First-principles data

DFT-PBEsol gives orthorhombic Pca2_1 ZrO₂ with Y and Ce on 12.5% and 6.25% of the cation sites and compensating V_O on 3.12% of the O sites (unstressed, disorder represented by a single Zr₂₆Y₄Ce₂O₆₂ quasirandom cell) (remark: the polar phase is strongly distorted) a unit-cell parameter a of 5.247 Å, a b lattice parameter of 5.135 Å and a c-axis length of 5.130 Å.
HSE06 (relaxed in HSE06) predicts that N on O's site in amorphous In-Ga-Zn oxide (In:Ga:Zn = 3:1:2) (at an O site originally bonded to Zn at 1.93 Å, In at 2.17 Å, Zn at 2.22 Å, In at 2.26 Å) (remark: a learned potential made the glass; not checked against measurements, and a related check on crystals missed; the RPA puts such levels lower in energy; one site in one model) has a transition level (-1/+1) below Ec of 0.46 eV.
DFT-r2SCAN predicts that an O atom (bonded to 2 In and 1 Zn; 3.33 Å from the defect) at an O vacancy (charge 0; the missing O was bonded to 4 In; nearest metals In at 1.9 Å, In at 2.2 Å, In at 2.6 Å, In at 2.7 Å and Zn at 3.2 Å) in amorphous InGaZnO_x (In/Ga/Zn molar ratio 2/1/1) (remark: not checked against measurements; a learned potential made the glass; with the core hole its sign may differ) has an initial-state ΔBE(O 1s) vs. the O mean in the defect-free film of -0.48 eV and an O 1s binding energy shift without final-state effects, relative to the same atom in the absence of the defect of 0.07 eV.
CCSD(T)//ωB97X-D3(BJ) predicts that the capture of a free electron by vapor-phase SiCl₂(CO) with dissociation to SiCl₂⁻ + CO (remark: not checked against measurements) has an Eth (thermochemical, 0 K) of -1.14 eV.
harmonic transition-state theory on optB88-vdW//rev-vdW-DF2 predicts that cyclo[CH(SiI₃)CHCHCHCH]* → cyclo[CH(SiI₂)CHCHCHCH]* + I* on CsCl-type RuSi(110) with mixed Ru/Si termination (remark: the same calculation in rev-vdW-DF2 missed its lab check on barriers) has a 200 °C forward rate constant, log10(k/s⁻¹) of 10.9, a 300 °C forward rate constant, log10(k/s⁻¹) of 11.2, a 400 °C forward rate constant, log10(k/s⁻¹) of 11.5, a log10 of the reverse rate coefficient in s⁻¹ per surface site at 300 °C, for unit coverages of the reacting species of -5.1 and a log10 γ at 300 °C, γ = reaction probability per gas-surface collision of 0.0.
r2SCAN+rVV10 gives a freestanding (110)-oriented monoclinic ZrO₂ (P21/c) thin film with a thickness of 8 cation layers (after adsorption of 3 HCl per 39 Å² on each of the two surfaces) (remark: not checked against measurements) an effective co-ordination number of cation layer 1, counting inwards from each face and averaging the two of 6.5, an effective co-ordination number of cation layer 2, counting inwards from each face and averaging the two of 6.7, an effective co-ordination number of cation layer 3, counting inwards from each face and averaging the two of 6.7 and an effective co-ordination number of cation layer 4, counting inwards from each face and averaging the two of 6.7.
harmonic transition-state theory on optB88-vdW//rev-vdW-DF2 gives the reaction SiCl2N(C(CH3)(NCH(CH3)2))(CH(CH3)2)* → iPr-amd* + SiCl2* on Co/Si-terminated CoSi2(110) (iPr-amd: N,N'-diisopropylacetamidinate) (remark: the same calculation in rev-vdW-DF2 missed its lab check on barriers) a 200 °C forward rate constant, log10(k/s⁻¹) of 10.4, a 300 °C forward rate constant, log10(k/s⁻¹) of 10.9, a 400 °C forward rate constant, log10(k/s⁻¹) of 11.3 and a log10 of the reverse rate coefficient in s⁻¹ per surface site at 300 °C, for unit coverages of the reacting species of 5.6.
harmonic transition-state theory on r2SCAN+rVV10//rev-vdW-DF2 gives SiH₄(ads) → SiH₃(ads) + H(ads) on hexagonal MoSi₂(101̄1) (Si termination) (remark: the same calculation in rev-vdW-DF2 missed its lab check on barriers; the saddle is mainly another motion than the bond's breaking) a 200 °C forward rate constant, log10(k/s⁻¹) of 8.9, a 300 °C forward rate constant, log10(k/s⁻¹) of 9.4, a 400 °C forward rate constant, log10(k/s⁻¹) of 9.7, a log10 of the reverse rate coefficient in s⁻¹ per surface site at 300 °C, for unit coverages of the reacting species of 0.4 and a log10 γ at 300 °C, γ = reaction probability per gas-surface collision of -2.3.
DFT-r2SCAN predicts that a Zn atom (neighbours O at 1.93, 2.00 and 2.01 Å; H at 1.65 Å; nearest metal Zn at 2.66 Å; 1.65 Å from the defect) at an O vacancy holding one H (charge -1; as H on metal; the missing O was bonded to 2 Ga and 1 Zn; nearest metals Ga at 1.6 Å, Ga at 1.7 Å, Zn at 2.1 Å, Zn at 2.6 Å and Zn at 3.5 Å) in amorphous gallium zinc oxide with an atomic Ga:Zn ratio of 1:2 (remark: such values missed their lab check; a learned potential made the glass; metals trap two of the electrons, and in HSE06 such forms are almost never as stable as charge +1) has a ⁶⁷Zn quadrupolar coupling constant C_Q of 19.4 MHz and an electric field gradient asymmetry parameter of 0.57.
r2SCAN+rVV10 predicts that β-Si₃N₄(101̄0) with 6.0 × 10¹⁴ Cl atoms/cm² adsorbed on the previously clean surface (cell area 1.32 nm²) (remark: a rebuilt layer, which a real surface needn't reach) has a number of broken back bonds per cell of 3.
B2GP-PLYP-D3(BJ)//ωB97X-D3(BJ) gives the gas-phase dissociation nHexNH2 → NH2CH2CH2CH2CH2 + C2H5 (parent molecule: hexylamine) (remark: not checked against measurements) a BDE at 0 K of 3.63 eV.
LDA + Landauer transport gives Mn at the Σ27 (115)[1-10] symmetric tilt grain boundary in fcc Cu (Cu-site substitution, solute areal density 3.01 nm⁻²) (remark: the same calculation in r2SCAN missed its lab check on pure metals' clean boundaries; may depend on the cell's size; what a magnetic solute adds depends strongly on the functional; may not be converged; the boundary changed form in its last relaxation) a segregation-induced change in GB specific resistance of 0.108 fΩ m², a Sharvin-corrected specific resistance of 0.227 fΩ m², a mean electron reflectivity of 20.4 % and a Landauer conductance divided by cross-sectional area of 0.9015 ×10¹⁵ S/m².